DFT results

Crystal  Symmetry  Functional  Volume-normalized absorption cross section of a small nanosphere in water (400–700 nm) [μm²/μm³]  Volume-normalized absorption cross section of a small nanosphere in water (700–1350 nm) [μm²/μm³]
Ni4Sb3As  P-6m2  DFT-r2SCAN  20  4.5
AgGa2Sn2  P4/mbm  DFT-r2SCAN  5.8  1.6
BaPtSn2  R-3m  DFT-r2SCAN  17  7.8
La3CuAl3  C2/m  DFT-r2SCAN  15  4.6
ScCoBC  P4/nmm  DFT-r2SCAN  17  6.2
La2Sc2Si2O  I4/mmm  DFT-r2SCAN  16  5.7
IrZn2Si  P63/mmc  DFT-r2SCAN  12  6.9
Ag7Zn4Al  C2/m  DFT-r2SCAN  20  1.6